| Formula | Space group | Case | Functional | Energy per atom referenced to the R-3-ordered phase with 25% unlike pairs [meV/atom] |
|---|---|---|---|---|
| magnesium metastannate | R-3, #148 | R-3-ordered, unlike-pair fraction 38% | DFT (PBEsol) | 56.05 |